Crystal & Case & Functional & Remark & Result \\
\hline
isolated Ar⁰–Xe⁰ atom pair & pair energy minus the sum of the isolated-atom energies, lowest state found & scalar-relativistic LDA & the same calculation in r2SCAN missed its lab check on noble gases' repulsion below 80 eV & potential energy of interaction with the atoms 3.25 Å apart 0.028 eV; potential energy of interaction with the atoms 3.5 Å apart -0.025 eV; potential energy of interaction with the atoms 3.75 Å apart -0.035 eV \\
isolated Ca⁰–Cs⁰ atom pair & pair energy minus the sum of the isolated-atom energies, lowest state found & scalar-relativistic CCSD(T) & not checked against measurements; less sure, as one determinant describes the pair poorly & potential energy of interaction with the atoms 1.8 Å apart 15.44 eV \\
isolated Be⁰–Hg⁰ atom pair & pair energy minus the sum of the isolated-atom energies, lowest state found & scalar-relativistic Hartree-Fock & not checked against measurements & potential energy of interaction with the atoms 0.15 Å apart 9238.1 eV; potential energy of interaction with the atoms 0.2 Å apart 5120.1 eV; potential energy of interaction with the atoms 0.25 Å apart 3160.8 eV; potential energy of interaction with the atoms 0.3 Å apart 2089.1 eV; potential energy of interaction with the atoms 0.35 Å apart 1429.8 eV; potential energy of interaction with the atoms 0.4 Å apart 1003.5 eV \\
isolated neutral Cr–Cr diatomic system & pair energy minus the sum of the isolated-atom energies, lowest state found & scalar-relativistic MP2 & not checked against measurements; far from CCSD(T), as second order isn't enough & potential energy of interaction with the atoms 1 Å apart 41.01 eV; potential energy of interaction with the atoms 1.1 Å apart 16.38 eV; potential energy of interaction with the atoms 1.5 Å apart 3.110 eV; potential energy of interaction with the atoms 1.6 Å apart 2.435 eV; potential energy of interaction with the atoms 1.8 Å apart 1.187 eV \\
an isolated pair of neutral Ne and Ti atoms & lowest electronic state found, relative to the separate atoms & scalar-relativistic r²SCAN & not checked against measurements; r2SCAN's free Ti atom has a configuration that isn't the lowest in CCSD(T) & potential energy of interaction with the atoms 0.7 Å apart 165.3 eV; potential energy of interaction with the atoms 0.8 Å apart 104.3 eV; potential energy of interaction with the atoms 0.9 Å apart 69.09 eV; potential energy of interaction with the atoms 1 Å apart 46.42 eV; potential energy of interaction with the atoms 1.1 Å apart 30.78 eV; potential energy of interaction with the atoms 1.2 Å apart 20.08 eV \\
isolated P⁰–W⁰ atom pair & pair energy minus the sum of the isolated-atom energies, lowest state found & scalar-relativistic CCSD(T) & not checked against measurements; lacks spin-orbit coupling, which matters here & potential energy of interaction with the atoms 0.9 Å apart 193.7 eV; potential energy of interaction with the atoms 1 Å apart 121.6 eV; potential energy of interaction with the atoms 1.2 Å apart 49.08 eV; potential energy of interaction with the atoms 1.3 Å apart 30.63 eV; potential energy of interaction with the atoms 1.4 Å apart 18.56 eV; potential energy of interaction with the atoms 1.5 Å apart 9.977 eV \\
isolated Ar⁰–Ca⁰ atom pair & pair energy minus the sum of the isolated-atom energies, lowest state found & scalar-relativistic r²SCAN & not checked against measurements & potential energy of interaction with the atoms 1.8 Å apart 6.139 eV; potential energy of interaction with the atoms 2 Å apart 3.009 eV; potential energy of interaction with the atoms 2.2 Å apart 1.516 eV; potential energy of interaction with the atoms 2.4 Å apart 0.821 eV; potential energy of interaction with the atoms 2.6 Å apart 0.495 eV; potential energy of interaction with the atoms 2.8 Å apart 0.331 eV \\
isolated Mn⁰–Re⁰ atom pair & pair energy minus the sum of the isolated-atom energies, lowest state found & scalar-relativistic ωB97M-V & not checked against measurements; lacks spin-orbit coupling, which matters here & potential energy of interaction with the atoms 1.6 Å apart 5.195 eV; potential energy of interaction with the atoms 1.8 Å apart 2.674 eV; potential energy of interaction with the atoms 2 Å apart 1.341 eV; potential energy of interaction with the atoms 2.2 Å apart 0.591 eV \\
isolated K⁰–I⁰ atom pair & pair energy minus the sum of the isolated-atom energies, lowest state found & scalar-relativistic CCSD(T) & not checked against measurements & potential energy of interaction with the atoms 0.4 Å apart 3232.4 eV; potential energy of interaction with the atoms 0.45 Å apart 2358.8 eV; potential energy of interaction with the atoms 0.5 Å apart 1774.6 eV; potential energy of interaction with the atoms 0.6 Å apart 1031.3 eV; potential energy of interaction with the atoms 0.7 Å apart 621.1 eV; potential energy of interaction with the atoms 0.8 Å apart 399.6 eV \\
an isolated pair of neutral Sb and Cs atoms & lowest electronic state found, relative to the separate atoms & scalar-relativistic r²SCAN & not checked against measurements & potential energy of interaction with the atoms 0.8 Å apart 790.9 eV; potential energy of interaction with the atoms 0.9 Å apart 507.2 eV; potential energy of interaction with the atoms 1 Å apart 328.3 eV; potential energy of interaction with the atoms 1.1 Å apart 218.2 eV; potential energy of interaction with the atoms 1.2 Å apart 149.1 eV; potential energy of interaction with the atoms 1.3 Å apart 104.0 eV \\
isolated Ca⁰–W⁰ atom pair & pair energy minus the sum of the isolated-atom energies, lowest state found & scalar-relativistic LDA & not checked against measurements & potential energy of interaction with the atoms 0.3 Å apart 8417.6 eV; potential energy of interaction with the atoms 0.35 Å apart 5615.4 eV; potential energy of interaction with the atoms 0.4 Å apart 3852.3 eV; potential energy of interaction with the atoms 0.45 Å apart 2692.8 eV; potential energy of interaction with the atoms 0.5 Å apart 1928.1 eV; potential energy of interaction with the atoms 0.6 Å apart 1059.1 eV \\
an isolated pair of neutral Sr and Os atoms & lowest electronic state found, relative to the separate atoms & scalar-relativistic r²SCAN & not checked against measurements & potential energy of interaction with the atoms 0.35 Å apart 9774.7 eV; potential energy of interaction with the atoms 0.4 Å apart 6722.1 eV; potential energy of interaction with the atoms 0.45 Å apart 4729.6 eV; potential energy of interaction with the atoms 0.5 Å apart 3351.3 eV; potential energy of interaction with the atoms 0.6 Å apart 1769.7 eV; potential energy of interaction with the atoms 0.7 Å apart 1013.4 eV \\